Computed values

With r²SCAN, we obtain for MgAuSe₂O₆ (P-1, triclinic) an electronic DOS in a window of about ±0.4 eV centered on the Fermi energy of 0.198 states/eV per atom.
With r²SCAN, we obtain for Fe substituting for Pd (site 3 of 5) in TaPd14Cu (P4/mmm) (1 in 28) (remark: doubtful: the average over energy may be far from the value at the Fermi level itself, and can even change the other way) an electronic DOS in a window of about ±0.4 eV centered on the Fermi energy of 0.856 states/eV per atom.
With HSE12s, we obtain for a neutral Sb vacancy defect (VSb) (5-fold site) in Hf₂SnSb₃ (P-4m2, tetragonal) (24-atom cell) an electronic DOS in a window of about ±0.4 eV centered on the Fermi energy of 0.278 states/eV per atom.
Calculations on Sr₃LaNi₈ (R3m, rhombohedral) with GGA-PBEsol yield an electronic DOS in a window of about ±0.4 eV centered on the Fermi energy of 0.749 states/eV per atom.
With r2SCAN+rVV10+SOC, we obtain for Zn substituting for Cu (ZnCu) in Sc₄ZrCu (P4/mmm, tetragonal) (1 in 4) an electronic DOS in a window of about ±0.4 eV centered on the Fermi energy of 1.214 states/eV per atom.
Calculations on NbWCo4 (P-3m1) with LDA yield an electronic DOS in a window of about ±0.4 eV centered on the Fermi energy of 1.517 states/eV per atom.
Calculations on Ti substituting for Zr (TiZr) in ZrHg (P4/mmm, tetragonal) (1 in 16) with r²SCAN (remark: doubtful) yield an electronic DOS in a window of about ±0.4 eV centered on the Fermi energy of 0.798 states/eV per atom, a spin polarization around the Fermi energy of -5.19 % and a net spin magnetization integrated over the cell of 3.974 μ_B.
With LDA, we obtain for a neutral C vacancy defect (Va_{C}) (next to 3 Ta and 3 Ti) in VTiTaC₃ (P3m1, trigonal) (24-atom cell) an electronic DOS in a window of about ±0.4 eV centered on the Fermi energy of 0.415 states/eV per atom.
With r2SCAN+SOC, we obtain for a neutral Ge vacancy defect (VGe) (site 1 of 7) in Ge₇Si₂C₃ (Cm, monoclinic) (36-atom cell) an electronic DOS in a window of about ±0.4 eV centered on the Fermi energy of 0.091 states/eV per atom.
Calculations on Pt4Cu (I4/m) with r2SCAN+SOC yield an electronic DOS in a window of about ±0.4 eV centered on the Fermi energy of 0.997 states/eV per atom.
Calculations on Nb substituting for Hf (NbHf) (14-fold site) in Hf₅Fe₂Au (I4/mcm, tetragonal) (1 in 20) with GGA-PBEsol yield an electronic DOS in a window of about ±0.4 eV centered on the Fermi energy of 0.978 states/eV per atom.
With HISS, we obtain for a neutral Ir vacancy defect (VIr) in SrHfIr₂Al (I-4m2, tetragonal) (25-atom cell) an electronic DOS in a window of about ±0.4 eV centered on the Fermi energy of 0.417 states/eV per atom.